Calculated properties

| crystal | space group | functional | result |
|---|---|---|---|
| CsMgCl<sub>3</sub>·6H<sub>2</sub>O | C2/c, #15 | DFT (r2SCAN) | spontaneous polarization P<sub>s</sub> 0.0 μC/cm2 |
| Mg2Pt | I4/mcm | PBEsol+SOC | bulk resistivity at room temperature 9.4 uOhm cm |